r2SCAN+rVV10 gives a vacuum-separated HfO2 (101) slab containing 8 cation planes and constructed from the non-centrosymmetric orthorhombic structure (space group Pca2_1) (biaxially strained by -1.5%, bare surfaces, polar axis [001], surface polarity assigned as cut) (remark: not checked against measurements; the film left that phase as it relaxed, and what it became depends on the search) a ⟨dM–O⟩ for μ_2-O at the negative polar surface of 1.98 Å, an average Bader charge of 2-fold cation-coordinated oxygen at the negatively polarized surface of -1.23 e, a ⟨dM–O⟩ for μ_3-O at the negative polar surface of 2.10 Å and an average Bader charge of 3-fold cation-coordinated oxygen at the negatively polarized surface of -1.30 e.
r2SCAN+rVV10 predicts that a free-standing (-111) film of 5 cation layers cut from monoclinic (P21/c) Hf0.5Zr0.5O2 (Hf and Zr in alternate planes, at -1.5% biaxial strain, bare) (remark: not checked against measurements) has a mean bond distance from O to its 2 nearest-neighbor cations at the surface where the vacuum level is lower of 1.97 Å, an average Bader charge of 2-fold cation-coordinated oxygen at the lower-vacuum-level surface of -1.20 e, a mean bond distance from O to its 3 nearest-neighbor cations at the surface where the vacuum level is lower of 2.12 Å, an average Bader charge of 3-fold cation-coordinated oxygen at the lower-vacuum-level surface of -1.33 e, a mean bond distance from O to its 4 nearest-neighbor cations at the surface where the vacuum level is lower of 2.18 Å and an average Bader charge of 4-fold cation-coordinated oxygen at the lower-vacuum-level surface of -1.36 e.